{"compound": "F diffusion along the Σ3 (112)[1-10] symmetric tilt grain boundary in fcc Al", "method": "RPBE", "remark": "the same calculation in r2SCAN missed its lab check", "sum of migration energy along [1-10] and any defect formation energy [eV]": 0.23, "sum of migration energy along [11-1] and any defect formation energy [eV]": 0.64, "activation energy difference relative to bulk diffusion, along the easiest direction [eV]": -0.49, "activation energy of the triple product sδD_gb minus that of bulk diffusion (easiest direction) [eV]": -0.96}
{"compound": "Ru solute diffusion along the fcc-Ir Σ7 (321)/[-111] symmetric tilt GB", "method": "GGA-PBEsol", "remark": "the same calculation in r2SCAN missed its lab check", "sum of migration energy along [-111] and any defect formation energy [eV]": 3.09, "sum of migration energy along [1-45] and any defect formation energy [eV]": 3.13}
{"compound": "Sn diffusion along the Σ3 (112)[1-10] symmetric tilt grain boundary in fcc Rh", "method": "RPBE", "remark": "the same calculation in r2SCAN missed its lab check", "sum of migration energy along [1-10] and any defect formation energy [eV]": 2.14, "sum of migration energy along [11-1] and any defect formation energy [eV]": 2.37, "activation energy difference relative to bulk diffusion, along the easiest direction [eV]": -1.03, "activation energy of the triple product sδD_gb minus that of bulk diffusion (easiest direction) [eV]": -1.33}
{"compound": "Mo diffusion along the (21-31) twin boundary in hcp Ru", "method": "r²SCAN", "remark": "this method missed its lab check", "sum of migration energy along [-12-1-3] and any defect formation energy [eV]": 3.06, "activation energy including any defect formation (in the plane, perpendicular to [-12-1-3]) [eV]": 3.33, "activation energy difference relative to bulk diffusion, along the easiest direction [eV]": -2.20, "activation energy of the triple product sδD_gb minus that of bulk diffusion (easiest direction) [eV]": -2.53}
{"compound": "Zn diffusion along the Cu(111)/Si-terminated 3C-SiC(111) coincidence interface", "system": "matched at 13:9 surface cells, rotated by 13.9°, SiC strained by -1.4% and -1.4%", "method": "r²SCAN", "remark": "this method missed its lab check; an idealized interface", "sum of migration energy along [-101] and any defect formation energy [eV]": 1.61, "sum of migration energy along [1-21] and any defect formation energy [eV]": 1.61, "activation energy difference relative to bulk diffusion, along the easiest direction [eV]": -0.30, "activation energy of the triple product sδD_gb minus that of bulk diffusion (easiest direction) [eV]": -0.29}
{"compound": "diffusion of niobium atoms through the body-centred cubic molybdenum lattice", "method": "RPBE", "remark": "the same calculation in r2SCAN missed its lab check", "sum of migration energy and any defect formation energy [eV]": 3.98}
{"compound": "Mn diffusion along the Σ19 (331)[1-10] symmetric tilt grain boundary in fcc Cu", "method": "GGA-PBEsol", "remark": "the same calculation in r2SCAN missed its lab check", "sum of migration energy along [1-10] and any defect formation energy [eV]": 1.30, "sum of migration energy along [11-6] and any defect formation energy [eV]": 1.55, "activation energy difference relative to bulk diffusion, along the easiest direction [eV]": -0.73, "activation energy of the triple product sδD_gb minus that of bulk diffusion (easiest direction) [eV]": -0.89}
{"compound": "lateral S diffusion within the coincidence-lattice interface of Ir(111) on Ti-terminated TiN(111)", "system": "matched at 16:13 surface cells, rotated by 13.9°, TiN strained by 0.8% and 0.8%", "method": "r²SCAN", "remark": "this method missed its lab check; an idealized interface", "sum of migration energy along [-101] and any defect formation energy [eV]": 3.35, "sum of migration energy along [1-21] and any defect formation energy [eV]": 3.35, "activation energy difference relative to bulk diffusion, along the easiest direction [eV]": 0.64, "activation energy of the triple product sδD_gb minus that of bulk diffusion (easiest direction) [eV]": -0.71}